Simulation summary

DFT-PBEsol predicts that SnZr2 (Pnma, #62) has a D(E) averaged from about 0.4 eV below to about 0.4 eV above E_F of 0.867 states/eV per atom.
DFT (LDA) predicts that a (010)-oriented Mo3Ti surface (Cmmm, #65) (slab thickness = 6.7 Å) has a D(E) averaged from about 0.2 eV below to about 0.2 eV above E_F of 1.291 states/eV per atom.